{"formula": "Ga5P2Bi3", "sg": "Imm2, no. 44", "xc": "PET-OMAD-S (machine-learned potential)", "heat of formation [eV per atom]": -0.1}
{"formula": "AgZr2", "sg": "Cmmm", "xc": "PET-MAD-S 1.6 (machine-learned potential)", "heat of formation [eV per atom]": 0.0}
{"formula": "OsTl2Br6", "sg": "Fm-3m, no. 225", "xc": "DFT-LDA", "heat of formation [eV per atom]": -0.7}
{"formula": "MnPTe3", "sg": "C2/m, no. 12", "xc": "SCAN", "remark": "doubtful: it includes the strain energy of another functional's geometry", "heat of formation [eV per atom]": -0.1}
{"formula": "VAgS3", "sg": "R3c, no. 161", "xc": "GGA-PBEsol", "heat of formation [eV per atom]": -0.4}
{"formula": "HgSc2S2Te2", "sg": "R3m, no. 160", "xc": "MACE-MPA-0 (machine-learned potential)", "remark": "doubtful: it includes the strain energy of another functional's geometry", "heat of formation [eV per atom]": -0.8}
{"formula": "NiMo2RbO7", "sg": "P2/c, no. 13", "xc": "PBE+U", "heat of formation [eV per atom]": -1.9}
{"formula": "BiAuIn2", "sg": "F-43m, no. 216", "xc": "GGA-PBE", "heat of formation [eV per atom]": 0.0}
{"formula": "Zn3LaC2", "sg": "P6/mmm, no. 191", "xc": "WC", "heat of formation [eV per atom]": 0.6}
{"formula": "NbTa5N6", "sg": "Pmm2, no. 25", "xc": "revTPSS", "remark": "doubtful: it includes the strain energy of another functional's geometry", "heat of formation [eV per atom]": -1.2}
{"formula": "Ag2S", "sg": "Cmce, no. 64", "xc": "MACE-MPA-0 (machine-learned potential)", "heat of formation [eV per atom]": 0.0, "measured": "Ag2S (orthorhombic, P21/c): formation enthalpy = -32.61 kJ/mol"}
{"formula": "La2Tl2Sb2O", "sg": "Imm2, no. 44", "xc": "PBE+D3(BJ)", "remark": "doubtful: it includes the strain energy of another functional's geometry", "heat of formation [eV per atom]": -1.1}
{"formula": "ZrHf3O8", "sg": "I-42m, no. 121", "xc": "GGA-PBE", "heat of formation [eV per atom]": -3.5}
{"formula": "HfTaCSi", "sg": "R3m", "xc": "GGA-PBE", "remark": "doubtful: it includes the strain energy of another functional's geometry", "heat of formation [eV per atom]": -0.6}
{"formula": "NbTa2VC4", "sg": "Pmm2, no. 25", "xc": "r2SCAN meta-GGA", "heat of formation [eV per atom]": -0.7}
{"formula": "Zr2CaBaO6", "sg": "P4/mmm, no. 123", "xc": "r²SCAN+D3(BJ)", "heat of formation [eV per atom]": -3.5}
{"formula": "Ge3Si3N8", "sg": "P-6, no. 174", "xc": "GGA-PBE", "remark": "doubtful: it includes the strain energy of another functional's geometry", "heat of formation [eV per atom]": -0.5}
{"formula": "Ge3HfSn2O9", "sg": "P4mm, no. 99", "xc": "rVV10", "heat of formation [eV per atom]": -1.7}
{"formula": "FeKGeO4", "sg": "P31c, no. 159", "xc": "PBE+U", "heat of formation [eV per atom]": -2.0}
{"formula": "berlinite AlPO4", "xc": "GGA-PBEsol", "remark": "doubtful: it includes the strain energy of another functional's geometry", "heat of formation [eV per atom]": -2.6, "measured": "formation enthalpy = -1733.4 kJ/mol (berlinite, 298.15 K)"}
{"formula": "Cu7TlO4", "sg": "C2/m, no. 12", "xc": "GGA-PBEsol", "heat of formation [eV per atom]": -0.4}
{"formula": "GaBNP", "sg": "P-6m2, no. 187", "xc": "rev-vdW-DF2", "heat of formation [eV per atom]": 1.5}
{"formula": "HfBe5", "sg": "P6/mmm, no. 191", "xc": "GGA-PBE", "heat of formation [eV per atom]": -0.2}
{"formula": "BiTiScLaO6", "sg": "Pm, no. 6", "xc": "rSCAN", "remark": "doubtful: it includes the strain energy of another functional's geometry", "heat of formation [eV per atom]": -3.0}